formula & space group & functional & shear elastic modulus [GPa] & Young's modulus E [GPa] & Poisson's ratio ν & D_calc [g/cm3] & K [GPa] & A_U \\
\hline
TiMnCoSi & #216 & r²SCAN & 154 & 381 & 0.23 & 6.89 & 239 & 0.01 \\
Y2Mn2C3 & C2/m & r²SCAN & 76.2 & 193 & 0.26 & 5.74 & 134 & 0.64 \\